Simulation summary

B3Ba3F3Mg2O9Zn (R3) by r2SCAN0 (remark: doubtful: it includes the strain energy of another functional's geometry) -> energy of mixing ΔE_mix (reference states: BaZnBO3F and BaMgBO3F, both in space group P-6) -1.786 meV atom⁻¹